First-principles data

formula & symmetry & functional & D(E) averaged from about 0.2 eV below to about 0.2 eV above E$_{F}$ [states/eV per atom] \\
\hline
ScZr$_{2}$PdCu$_{2}$Al$_{3}$ & #38 & DFT (r2SCAN) & 0.614 \\